Relaxed structures from a DFT study of these cases:
- the reaction Y* + CH3OH(g) → Y(OCH3)* + H* (on O) at a top Y atom (originally bonded to 5 O) on bare bixbyite Y2O3(111)
- a top Y atom (originally bonded to 5 O) carrying 1 OCH3 (the surface has 1 H on its O atoms) on bare bixbyite Y2O3(111)

They can include metastable forms and reference structures, such as a clean host or a free molecule. Learned potentials proposed many of the starting structures, and made any amorphous part.

A slab (CH4O73Y48), relaxed in r2SCAN+rVV10 with the first 40 atoms held:
126
Lattice="14.9658 0 0 -7.4829 12.9608 0 0 0 27.5" pbc="T T F"
O -0.028 6.558 6
O -1.793 9.699 6
O 1.81 9.658 6
O 3.585 6.307 6.317
O -3.818 6.697 6.316
O 0.222 12.912 6.317
O 9.199 3.11 6.449
O 7.665 6.412 6.45
O 10.955 0.029 6.457
O 5.573 3.434 6.451
O 2.027 3.454 6.459
O 9.457 9.473 6.458
Y -0.003 8.639 6.75
Y 7.278 2.026 6.811
Y 9.565 5.29 6.811
Y 5.596 5.64 6.811
Y -1.866 5.791 6.893
Y 3.394 8.45 6.894
Y -1.538 11.675 6.894
Y 11.103 2.109 7.04
Y 3.754 2.286 7.041
Y 1.62 5.534 7.039
Y 7.582 8.562 7.041
Y -3.504 8.785 7.039
Y 1.873 11.597 7.039
Y 0.318 2.337 7.259
Y -5.621 11.512 7.259
Y 5.294 12.068 7.259
O 1.976 0.774 7.368
O 13.301 1.325 7.368
O 7.161 10.857 7.368
O 5.379 0.816 7.641
O 11.563 4.25 7.64
O 5.496 7.889 7.642
O -0.355 4.382 7.806
O 3.86 10.463 7.805
O -3.515 11.071 7.805
O -1.696 7.598 8.076
O 1.743 7.694 8.076
O -0.058 10.624 8.076
O 7.547 2.286 8.975
O 5.663 5.275 8.977
O 9.205 5.408 8.969
O 11.003 1.915 9.21
O 3.632 2.48 9.221
O 7.819 8.569 9.21
O 1.999 5.137 9.372
O -4.058 8.649 9.352
O -5.806 11.654 9.436
O 2.043 12.132 9.352
O 5.514 12.156 9.443
O 0.272 2.105 9.454
Y 2.137 0.879 9.837
Y 5.605 1.315 9.84
Y 11.009 4.172 9.794
Y 5.845 7.453 9.808
Y 7.172 10.665 9.824
Y 13.104 1.391 9.885
Y 0.002 4.326 10.007
Y 7.465 4.324 9.992
Y -3.752 10.797 10.011
Y 3.735 10.779 10.005
Y 9.115 1.181 10.206
Y 3.938 4.475 10.231
Y 1.827 7.265 10.227
Y 9.376 7.298 10.22
Y -2.145 7.762 10.191
Y 0.302 10.925 10.21
O -0.293 6.531 10.616
O 1.997 9.458 10.641
O -1.719 9.936 10.563
O -2.017 3.513 10.692
O 5.463 9.451 10.666
O -3.441 12.941 10.685
O 11.331 6.152 10.817
O 3.956 6.74 10.832
O 7.205 0.066 10.878
O 9.264 3.415 11.044
O 5.756 3.237 11.059
O 7.403 6.353 11.055
O 1.682 1.043 11.965
O 7.538 10.983 11.954
O 13.072 0.984 12.057
O 0.324 4.237 12.245
O -3.981 10.541 12.232
O 3.69 11.127 12.182
O 9.582 0.911 12.33
O 3.384 4.379 12.401
O 9.58 7.819 12.391
O 0.242 10.663 12.517
O 1.638 7.343 12.722
O -1.995 7.848 12.681
Y -0.328 6.314 12.788
Y -1.873 10.086 12.752
Y -1.561 3.1 12.942
Y 2.19 9.655 12.884
Y 11.2 6.362 12.981
Y 3.831 6.543 13.002
Y 5.625 9.972 12.975
Y -3.949 12.811 13.002
Y 9.021 9.935 13.139
Y 0.095 12.901 13.123
Y 1.873 2.835 13.153
Y 9.266 3.012 13.177
Y 5.399 3.33 13.22
Y 7.676 6.608 13.221
Y 7.453 12.949 13.281
Y 3.942 12.959 13.303
O 7.316 2.2 13.589
O -2.066 5.138 13.58
O 9.389 5.195 13.609
O 5.756 5.516 13.58
O 4.014 8.618 13.576
O -1.914 12.133 13.569
O 3.81 1.938 13.737
O 7.272 8.677 13.719
O 0.01 2.077 14.047
O -5.699 11.914 14.027
O 11.342 2.337 14.092
O 5.684 11.888 14.064
O 2.002 11.913 14.375
H 1.978 11.77 15.325
C 11.548 2.717 15.456
H 11.471 3.803 15.574
H 12.543 2.409 15.803
H 10.809 2.241 16.114

A slab (CH4O73Y48), relaxed in r2SCAN+rVV10 with the first 40 atoms held:
126
Lattice="14.9658 0 0 -7.4829 12.9608 0 0 0 27.5" pbc="T T F"
O -0.028 6.558 6
O -1.793 9.699 6
O 1.81 9.658 6
O 3.585 6.307 6.317
O -3.818 6.697 6.316
O 0.222 12.912 6.317
O 9.199 3.11 6.449
O 7.665 6.412 6.45
O 10.955 0.029 6.457
O 5.573 3.434 6.451
O 2.027 3.454 6.459
O 9.457 9.473 6.458
Y -0.003 8.639 6.75
Y 7.278 2.026 6.811
Y 9.565 5.29 6.811
Y 5.596 5.64 6.811
Y -1.866 5.791 6.893
Y 3.394 8.45 6.894
Y -1.538 11.675 6.894
Y 11.103 2.109 7.04
Y 3.754 2.286 7.041
Y 1.62 5.534 7.039
Y 7.582 8.562 7.041
Y -3.504 8.785 7.039
Y 1.873 11.597 7.039
Y 0.318 2.337 7.259
Y -5.621 11.512 7.259
Y 5.294 12.068 7.259
O 1.976 0.774 7.368
O 13.301 1.325 7.368
O 7.161 10.857 7.368
O 5.379 0.816 7.641
O 11.563 4.25 7.64
O 5.496 7.889 7.642
O -0.355 4.382 7.806
O 3.86 10.463 7.805
O -3.515 11.071 7.805
O -1.696 7.598 8.076
O 1.743 7.694 8.076
O -0.058 10.624 8.076
O 7.565 2.275 8.983
O 5.676 5.267 8.974
O 9.209 5.388 8.983
O 10.984 1.916 9.226
O 3.63 2.486 9.211
O 7.809 8.57 9.215
O -4.045 8.652 9.349
O 0.283 2.103 9.436
O 2.019 5.118 9.352
O -5.808 11.66 9.433
O 2.023 12.129 9.372
O 5.506 12.152 9.451
Y 2.133 0.873 9.826
Y 5.573 1.332 9.809
Y 13.126 1.41 9.839
Y 11.026 4.198 9.838
Y 5.845 7.46 9.801
Y 7.192 10.665 9.884
Y 0.005 4.307 10.008
Y 7.47 4.318 10.003
Y -3.739 10.8 10.009
Y 3.735 10.795 10.024
Y 9.104 1.164 10.212
Y 3.949 4.471 10.226
Y 1.835 7.221 10.193
Y 9.389 7.294 10.21
Y -2.117 7.766 10.193
Y 0.267 10.903 10.226
O -0.261 6.497 10.561
O 1.959 9.439 10.61
O -1.718 9.959 10.64
O 4.039 -0.001 10.667
O -2.011 3.51 10.686
O 5.442 9.458 10.692
O 7.138 0.052 10.829
O 3.969 6.731 10.824
O 11.336 6.199 10.877
O 5.759 3.229 11.062
O 9.276 3.406 11.108
O 7.371 6.333 11.056
O 13.196 0.949 11.969
O 1.673 1.034 11.955
O 7.568 10.922 12.014
O 0.331 4.229 12.23
O -4.036 10.565 12.17
O 3.609 11.135 12.241
O 9.47 7.741 12.348
O 9.454 0.756 12.402
O 3.391 4.377 12.396
O -1.844 7.838 12.512
Y -0.293 6.274 12.747
O 1.673 7.296 12.669
O 0.278 10.715 12.722
Y 2.169 9.526 12.787
Y -2.017 10.033 12.888
Y 7.34 0.012 12.999
Y -1.65 3.123 13.005
Y 3.844 6.523 12.994
Y 5.628 9.996 13.003
Y -4.011 12.817 12.976
Y 1.841 2.833 13.145
Y -3.64 6.688 13.1
Y 11.579 0.166 13.155
Y 9.354 2.869 13.198
Y 5.381 3.332 13.224
Y 7.615 6.674 13.199
Y 9.145 9.855 13.295
Y 7.492 12.927 13.281
O 7.291 2.195 13.616
O -2.077 5.237 13.589
O 5.759 5.512 13.609
O 4.011 8.6 13.57
O -2.023 12.117 13.579
O 3.798 1.939 13.72
O 11.356 2.316 13.769
O 7.251 8.67 13.779
O 9.402 5.239 13.906
O -0.004 2.074 14.029
O 5.668 11.931 14.047
O -5.685 11.909 14.063
O -3.783 8.757 14.364
C 9.614 5.043 15.308
H -3.667 8.843 15.315
H 10.4 4.295 15.485
H 8.694 4.718 15.812
H 9.938 5.97 15.804
